Simulation summary

formula; space group; method; remark; NiO2–PtO2 mixing energy (P-3m1 endmembers as reference) [meV per atom]
trigonal NiPt3O8 (nickel platinum oxide); P-3m1, #164; HSE06; doubtful: it includes the strain energy of another functional's geometry; 23.34